DFT results

| crystal | case | theory | remark | result |
|---|---|---|---|---|
| amorphous In-Ga-Zn oxide (In:Ga:Zn = 1:4:1) | metal atom (of those within 4 Å) whose 1s level changes most at interstitial H (charge +1) | LAK ΔSCF on r2SCAN geometries | not checked against measurements; a learned potential made the glass; some sites include a lasting rearrangement of the glass | site-to-site variation (1σ) in the Ga 2p core-level shift across the 7 sites where the atom in question is Ga 0.21 eV |
| amorphous In-Ga-Zn oxide (In:Ga:Zn = 1:2:1) | nearest metal to an H on metal at an O vacancy holding one H (charge -1; with two electrons trapped on metals) | r2SCAN ΔSCF | not checked against measurements; a learned potential made the glass; some sites may ionize in a larger cell; some sites aren't minima in HSE06; some sites include a lasting rearrangement of the glass; most sites are probably less stable than at charge +1 | site-to-site variation (1σ) in the Ga 2p core-level shift across the 8 sites where the atom in question is Ga 0.17 eV |